decomposition of adsorbed CHCH2CCCH to adsorbed CH2CCCH and adsorbed CH on the Rh(211) surface; harmonic transition-state theory on optB88-vdW//rev-vdW-DF2 (remark: the same calculation in rev-vdW-DF2 missed its lab check on barriers); log₁₀ of the forward rate constant kf (s⁻¹) at 200 °C 5.2; log₁₀ of the forward rate constant kf (s⁻¹) at 300 °C 6.6; log₁₀ of the forward rate constant kf (s⁻¹) at 400 °C 7.6; log10 of the backward rate constant in site⁻¹ s⁻¹ at 300 °C and unit coverages 1.2
reaction Si3H8* + Cl* → SiH3SiH2SiH2* + HCl* on the Ni/Si-terminated NiSi(111) surface; rev-vdW-DF2; Si–H distance in the transition state, breaking bond 2.00 angstrom; length of the forming H-Cl bond in the transition state 1.67 angstrom; abs(ν_imag) at the TS, rigid slab 836 cm⁻¹; net atomic Bader charges summed over the adsorbate in the transition state -0.31 e; zero-point energy correction to the forward activation energy -0.09 eV
gas-phase dissociative electron attachment e⁻ + GeH3(OMe) → GeH3 + OCH3⁻; PBE0-D3(BJ)//ωB97X-D3(BJ) (remark: not checked against measurements); thermodynamic threshold (T = 0 K) 2.11 eV
substitutional Al at a Si dangling-bond site back-bonded to three N atoms near the SiO2/Si3N4 interface, 2.0 Å into the amorphous Si3N4 from interface 1; r2SCAN (remark: one site in one model; a metastable level in HSE06; the glass itself may hold the carrier; includes a wider rearrangement of the stack; the same calculation in HSE06 missed its lab check); E(+2/+1) − EV, with EV of amorphous Si3N4 0.10 eV
gas-phase dissociation CoCp(CNMe) → CoCp + CNMe, CNMe: methyl isocyanide; PBE0-D3(BJ)//ωB97X-D3(BJ) (remark: not checked against measurements); 0 K bond dissociation energy 2.12 eV
Ge(100)-(2×1), with one H on each dimer atom, reaction PCl3 → PCl2* + Cl*, 1.28 nm² cell; HSE06-D3(BJ)//r²SCAN+rVV10 (remark: not checked against measurements; other bonds change too); ΔEr for forming the adsorbed products from the non-interacting reactants 0.03 eV
gaseous Mo(O)H, name: hydridooxomolybdenum; B2GP-PLYP-D3(BJ)//ωB97X-D3(BJ) (remark: not checked against measurements; a ground state's spin is unsure); AEA 1.08 eV; vertical detachment energy (VDE) of the anion 1.17 eV
ring species cyclo[CH2CH2CH2CH2CH2CH2CHCH] adsorbed on Si-terminated IrSi(011), axes ordered b < a < c; rev-vdW-DF2 (remark: this method missed its lab check on binding energies); free energy of adsorption with harmonic vibrational contributions at 200 °C and 10 Pa -0.01 eV; free energy of adsorption with harmonic vibrational contributions at 300 °C and 10 Pa 0.28 eV; free energy of adsorption with harmonic vibrational contributions at 400 °C and 10 Pa 0.57 eV
a-InGaZnO (In:Ga:Zn = 1:3:2), Ga atom (neighbours O at 1.86, 1.87, 1.91, 1.92 and 2.10 Å; nearest metal Ga at 2.80 Å; 2.49 Å from the defect) at interstitial H (charge +1; as a hydroxyl; nearest metals Ga at 2.5 Å, In at 2.6 Å, Zn at 2.7 Å, Ga at 2.9 Å and Ga at 3.3 Å); LAK on r²SCAN geometries (remark: such values missed their lab check; a learned potential made the glass); ⁷¹Ga quadrupolar coupling constant C_Q 5.7 MHz; ηQ 0.60
pristine β-Ga2O3(010), reaction Ga* + 3 HCl(g) + CO(g) → Ga vacancy holding 3 H + GaCl3(CO)(g) at a top Ga atom (originally bonded to 3 O), 1.37 nm² cell; ωB97M-V//r²SCAN+rVV10 (remark: not checked against measurements; the surface is metastable, as it has a lower form); overall reaction energy, normalised to the number of atoms removed -4.19 eV
methylated a-SiO2 representing SiOCH, with surface densities of 2.8 nm⁻² for Si-CH3 and 1.4 nm⁻² for OH, H2 adsorbed on a full inhibitor layer of methanesulfonic acid (bound by MeSO3H + OH* → CH3SO3* + H2O; 0.7 per nm²), 1.45 nm² cell, gas at 10 Pa; transition-state theory on ωB97M-V//r²SCAN+rVV10 (remark: r2SCAN+rVV10 missed its lab check on layers' densities and losses; one patch of a glass that a learned potential made; the slab may have a lower form); log10 θ_mol,eq (fractional, non-reactive) at 250 °C -6.7
surface-bound PtCl2 on PtSi (011) in the b < a < c axis setting, Si-terminated; detailed balance with unit sticking on optB88-vdW//rev-vdW-DF2 (remark: the same calculation in rev-vdW-DF2 missed its lab check on binding energies); log10 k_des(200 °C) in s⁻¹ -29.2; log10 k_des(300 °C) in s⁻¹ -21.3; log10 k_des(400 °C) in s⁻¹ -15.8
otherwise clean InP(001)-2×4 with mixed dimers, reaction H2(g) + CH3* → H* + CH4(g) (exchange with a surface group; the molecule's H atom bonds to the surface group's C atom, and the rest of the molecule stays on the surface) at a surface In atom, a neighbouring P bears H, 2.77 nm² cell; transition-state theory on HSE06-D3(BJ)//r²SCAN+rVV10 (remark: not checked against measurements); lg(r/s⁻¹) per free surface site, gas → TS, 1 Torr, 400 °C -9.1; lg(r/s⁻¹) per free surface site, gas → TS, 1 Torr, 550 °C -6.7; lg(r/s⁻¹) per free surface site, gas → TS, 1 Torr, 700 °C -5.0
gaseous MoO2I, 10 Pa in 100 Pa of N2; unimolecular rate theory on ωB97M-V//PBE0-D3(BJ) (remark: this method missed its lab check on main-group rates); log10 of the upper limit to the total single-step unimolecular decomposition rate in s⁻¹ at 100 °C -27.9; log10 of the upper limit to the total single-step unimolecular decomposition rate in s⁻¹ at 200 °C -19.5; log10 of the upper limit to the total single-step unimolecular decomposition rate in s⁻¹ at 300 °C -14.1; log10 of the upper limit to the total single-step unimolecular decomposition rate in s⁻¹ at 400 °C -10.4
solid YF3 (Pnma), etch reaction YF3(s) + Hacac(g) → YF2(acac)(g) + HF(g); r²SCAN+rVV10; overall reaction energy, normalised to the number of atoms removed 3.99 eV
reaction Ti(CH3CH(CH3)O)2(NH3)* → Ti(CH3CH(CH3)O)(NH3)* + CH3CH(CH3)O* on N/Ti-terminated TiN(100); harmonic transition-state theory on RPBE//rev-vdW-DF2; log₁₀ of the forward rate constant kf (s⁻¹) at 200 °C -1.4; log₁₀ of the forward rate constant kf (s⁻¹) at 300 °C 0.9; log₁₀ of the forward rate constant kf (s⁻¹) at 400 °C 2.6; log10 of the backward rate constant in site⁻¹ s⁻¹ at 300 °C and unit coverages 11.2
an extra Al atom in densified amorphous SiO2, charge 0, mean over cells' lowest sites; r2SCAN (remark: the glass is a bond-switching model); net Bader charge of Al 2.12 e; total magnetization 1 μ_B
cyclo[C(CHCH3)CHCHCHCH](ads) on CoAl(110), Al/Co-terminated; rev-vdW-DF2; d(C_ads–Al_surf), shortest 2.39 angstrom; d(C_ads–Co_surf), shortest 2.07 angstrom; maximum C-C bond length within the adsorbate 1.51 angstrom
the gas-phase ligand exchange IrH(CO)4 + SiH2Cl2 → IrCl(CO)4 + SiH3Cl; PW6B95-D3(BJ)//ωB97X-D3(BJ) (remark: not checked against measurements; part of the path wasn't followed, so the barrier may be higher); enthalpic barrier at 298 K from infinitely separated reactants along the singlet reaction path 157.5 kJ/mol
Mg + Y system (two neutral atoms in free space), lowest electronic state found, relative to the separate atoms; scalar-relativistic r²SCAN (remark: not checked against measurements); pair potential V(r) at r = 0.2 Å 8859.4 eV; pair potential V(r) at r = 0.25 Å 5512.5 eV; pair potential V(r) at r = 0.3 Å 3593.7 eV; pair potential V(r) at r = 0.35 Å 2456.4 eV; pair potential V(r) at r = 0.4 Å 1754.3 eV; pair potential V(r) at r = 0.45 Å 1296.8 eV
gaseous W(NMe2), name: (dimethylamido)tungsten; ωB97X-D3(BJ); W–N interatomic distance 1.876 angstrom
O vacancy with one H inside, in amorphous GaZnO (cation ratio Ga:Zn = 5:1), Fermi level at the conduction band minimum, against ½O2 and ½H2; DD-PBE0 (remark: a learned potential made the glass; not checked against measurements); standard deviation of the formation energy over sites, charge state +1 0.42 eV; standard deviation of the formation energy over sites, charge state -1 0.43 eV
a-InGaZnO (In:Ga:Zn = 2:1:1), In atom (with a share of the trapped electrons; neighbours O at 2.12, 2.18, 2.20 and 2.33 Å; nearest metal In at 2.98 Å; 1.92 Å from the defect) at an O vacancy (charge 0; the missing O was bonded to 4 In; nearest metals In at 1.7 Å, In at 1.9 Å, In at 2.4 Å, In at 2.7 Å and In at 3.6 Å); r2SCAN (remark: a learned potential made the glass); sphere-projected s population difference for the same atom (defective minus defect-free) 0.08
ZnO (P63mc) with Ti on 2.78% of the Zn sites (1.2×10²¹ cm⁻³), periodic array of neutral dopants, at the undoped r2SCAN lattice, no spin-orbit coupling; r2SCAN (remark: the same calculation in HSE06 missed its lab check); rigid-band optical mass m*_opt along c of the undoped crystal at matched electron density 0.551 m₀; m_opt,⊥c (undoped host, RBA, matched electron concentration) 0.573 m₀
gaseous Si(OH), name: hydroxosilicon; ωB97M-V without VV10//ωB97X-D3(BJ) (remark: not checked against measurements); electronic contribution to the mean static polarizability 6.38 Å^3
initially bare monoclinic ZrO2(-111), after replacing 0.8 O per nm² by S, reaction O(surface) + H2S(g) → S(surface) + H2O(g), 1.33 nm² cell; r²SCAN+rVV10 (remark: not checked against measurements); integral reaction energy at this coverage, averaged from zero coverage -0.47 eV
amorphous InGaZnO4 of low density (5.24 g/cm³), O atom (bonded to 1 In, 1 Ga and 1 Zn; 3.11 Å from the defect) at an O vacancy (charge 0; the missing O was bonded to 1 In, 1 Ga and 1 Zn; nearest metals Zn at 1.6 Å, Ga at 1.8 Å, In at 2.5 Å, Zn at 2.6 Å and In at 3.1 Å); LAK on r²SCAN geometries (remark: such values missed their lab check; a learned potential made the glass); ¹⁷O C_Q 4.89 MHz
Ni(iPr-amd)2 adsorbed on Al/Ni-terminated NiAl(110) precovered with 2.4 CH3 per nm², 1.64 nm² cell, iPr-amd: N,N'-diisopropylacetamidinate; r²SCAN+rVV10//rev-vdW-DF2 (remark: the same calculation in rev-vdW-DF2 missed its lab check on clean surfaces); energy of adsorption (negative = exothermic) -1.47 eV
the gas-phase dissociation Mg(NCO)2 → Mg(NCO) + NCO; B2GP-PLYP-D3(BJ)//ωB97X-D3(BJ) (remark: not checked against measurements); 0 K bond dissociation energy 4.82 eV
c-silicon, pair made of interstitial hydrogen and substitutional carbon, charge +1; r2SCAN (remark: such values missed their lab check; one k-point can split like atoms by about 0.3 eV; the frozen core may make Si's shifts 10 to 20% too large); initial-state chemical shift of the Si 2p binding energy with respect to the defect-free host, averaged over 3 atoms located 2.2 Å from the center of the defect 0.75 eV; initial-state chemical shift of the silicon 2p binding energy for one atom 2.7 Å from the centre of the defect, referenced to the perfect lattice 1.12 eV; initial-state chemical shift of the Si 2p binding energy with respect to the defect-free host, averaged over 4 atoms located 3.7 Å from the center of the defect 0.31 eV; initial-state chemical shift of the Si 2p binding energy with respect to the defect-free host, averaged over 3 atoms located 3.8 Å from the center of the defect 0.46 eV; initial-state chemical shift of the Si 2p binding energy with respect to the defect-free host, averaged over 3 atoms located 4.0 Å from the center of the defect 0.14 eV; initial-state chemical shift of the silicon 2p binding energy for one atom 5.8 Å from the centre of the defect, referenced to the perfect lattice 0.39 eV
Mo(110)-(2×1) with 0.5 ML of O in threefold hollow sites, C atom (in C5MoO5; bonded to O and Mo, and to Mo of the surface) of reacted Mo(CO)6 (split into C5MoO5 (on Mo and O) and CO (on Mo)), coverage 0.89 per nm²; r²SCAN on r²SCAN+rVV10 geometries (remark: other products may be lower); ground-state partial charge on C from Bader analysis 0.56 e; C Bader charge (core-hole state, incl. hole charge) -0.09 e; number of electrons gained by the adsorbate on core-hole formation from Bader analysis, which overestimates the charge transfer 0.97
gaseous Zn(CH2Ph)Cl, name: (benzyl)chlorozinc; binary-encounter-Bethe (BEB) theory on Hartree-Fock orbitals with an ωB97M-V threshold (remark: not checked against measurements); total electron-impact ionization cross section at 10 eV 0.439 Å²; total electron-impact ionization cross section at 12 eV 1.22 Å²; total electron-impact ionization cross section at 15 eV 3.40 Å²; total electron-impact ionization cross section at 20 eV 7.72 Å²; total electron-impact ionization cross section at 30 eV 13.9 Å²; total electron-impact ionization cross section at 50 eV 19.2 Å²